Computed values

Task: estimate the r²SCAN+rVV10 result for Zn8Cd7GdAsTe7Se8 [#160] (anion: Se).
Answer: ΔE_hydrolysis (to H2Se) -0.22 eV per H₂O

Q: What does HSE06+D3 give for BeSe [#186] (anion: Se)?
A: The ΔE_hydrolysis (to H2Se) is -1.01 eV per H₂O.

Task: estimate the r²SCAN+rVV10 result for Cd9Te7Se2 [#115] (anion: Se).
Answer: ΔE_hydrolysis (to H2Se) 0.66 eV per H₂O

Task: estimate the optB86b-vdW result for ZrSe2 [#165] (anion: Se).
Answer: ΔE_hydrolysis (to H2Se) -0.56 eV per H₂O

Q: What does r²SCAN+rVV10 give for Al2CuLiSe4 [#82] (anion: Se)?
A: The ΔE_hydrolysis (to H2Se) is -1.08 eV per H₂O.